Simulation summary

According to DFT-HSE06, W$_4$TiC$_5$ (Amm2) has a DOS within ~0.2 eV of E$_F$ of 0.408 states/eV per atom.

At the mBEEF level, Ba2CoAgC (P4/mmm) (at 1.5 GPa) shows a DOS within ~0.2 eV of E$_F$ of 0.545 states/eV per atom.

According to rev-vdW-DF2, Y$_2$Pt$_3$PdAl$_2$ (P3m1) has a DOS within ~0.2 eV of E$_F$ of 0.531 states/eV per atom.

According to r²SCAN+SOC, 1T-CoTe$_2$ has a DOS within ~0.2 eV of E$_F$ of 0.479 states/eV per atom.

According to rMS-RPBEl, RuPdNi$_2$Si$_2$ (P4mm) has a DOS within ~0.2 eV of E$_F$ of 0.529 states/eV per atom.

At the mBEEF level, Ti$_2$VSi$_3$ (Amm2) (at 8 GPa) shows a DOS within ~0.2 eV of E$_F$ of 0.507 states/eV per atom.

According to DFT-r2SCAN, SrAuPtSi$_2$ (I$\bar{4}$m2) has a DOS within ~0.2 eV of E$_F$ of 0.436 states/eV per atom, an intraband plasma frequency ω$_p$ (isotropic average) of 5.427 eV, an ω$_p$ (basal plane) of 5.394 eV, a Drude plasma energy ħω_p along the c axis of 5.493 eV, an orientation-averaged ρλ product of 12.96 10⁻¹⁶ Ω m² and a bulk resistivity × MFP, basal plane of 12.86 10⁻¹⁶ Ω m².

At the DFT-r2SCAN level, IrAgCu$_3$ (Cm) (+1.2% biaxial strain in the (001) plane) shows a DOS within ~0.2 eV of E$_F$ of 0.524 states/eV per atom, a strain energy of 4.311 meV/atom and a mean biaxial stress (tension positive) of 4.104 GPa.

At the LDA+SOC level, NbVB$_8$ (C2/m) (at 12 GPa) shows a DOS within ~0.2 eV of E$_F$ of 0.302 states/eV per atom.

According to TASK, Hf4RhIn (P4/mmm) (-2.4% biaxial strain in the (001) plane) has a DOS within ~0.2 eV of E$_F$ of 0.510 states/eV per atom.

According to r²SCAN+rVV10, 1T-VSe$_2$ (-1% uniaxial strain along [0001]) has a DOS within ~0.2 eV of E$_F$ of 0.530 states/eV per atom, an average band velocity magnitude at E$_F$ of 1.834 10⁵ m/s, a spin polarization near the Fermi level of 83.47 % and a maximum atom-resolved spin moment of 1.317 μ_B.

According to rev-vdW-DF2, LaCoGe$_3$ (I4mm) has a DOS within ~0.2 eV of E$_F$ of 0.377 states/eV per atom.

According to DFT-r2SCAN, HfZr$_2$Cu (P4/mmm) (on the lattice of HfZr2Ag) has a DOS within ~0.2 eV of E$_F$ of 0.787 states/eV per atom, an average band velocity magnitude at E$_F$ of 2.563 10⁵ m/s, an orientation-averaged ρλ product of 25.76 10⁻¹⁶ Ω m² and a bulk resistivity × MFP, basal plane of 22.55 10⁻¹⁶ Ω m².

At the DFT-r2SCAN level, Sc$_6$Ga$_2$N (Fm$\bar{3}$m) shows a DOS within ~0.2 eV of E$_F$ of 0.916 states/eV per atom, a G$_{Hill}$ of 54.63 GPa, a Young's modulus E in the Hill approximation of 134.8 GPa, a C11 of 137.8 GPa, a C12 of 57.74 GPa and a C44 of 67.27 GPa.

According to DFT-HSE06, Sn$_2$S$_2$SeTe (P3m1) has a DOS within ~0.2 eV of E$_F$ of 0.158 states/eV per atom.

According to DFT-r2SCAN, HfVCSi (Pmn2$_1$) has a DOS within ~0.2 eV of E$_F$ of 0.583 states/eV per atom.